{"compound": "CoPt2Ni9", "space_group": "#123", "method": "MACE-MPA-0 (machine-learned potential)", "formation energy [eV per atom]": 0.0}